Simulation summary

formula	symmetry	system	method	remark	formation enthalpy [eV]
Ba2SnBi2	P4/mbm, no. 127	neutral interstitial H (H(i)), 30-atom host supercell, chemical potentials taken from the elemental phases	HSE06 hybrid DFT	doubtful: it includes the strain energy of another functional's geometry	0.40